| Crystal | Space group | Functional | Result |
|---|---|---|---|
| Si16BC14N | Pmm2, no. 25 | an optimally tuned hybrid (PBE-based) | tuned short-range exact-exchange mixing parameter 25.4 %; Wannier spread Ω of the orbital used for tuning 2.00 Å² |
| In5Ge5Si5AsP4 | Pmn21, no. 31 | r2SCAN+rVV10 | volumetric mass density 4.55 g cm⁻³; energy relative to competing phases 26 meV/atom; cohesive energy (E_coh) 3.89 eV per atom |
| Be3As2 | P-4m2, no. 115 | r2SCAN | net magnetization 0.00 μB per atom |
| K2PdV2O7 | C2/c, no. 15 | r2SCAN | volumetric mass density 3.47 g cm⁻³; energy relative to competing phases 30 meV/atom; cohesive energy (E_coh) 5.09 eV per atom |